Li₄Al₃GaSe₈ [#119] by PBEsol → ΔE_mix vs. P-4m2 LiGaSe₂ and P-4m2 LiAlSe₂ 0.484 meV/atom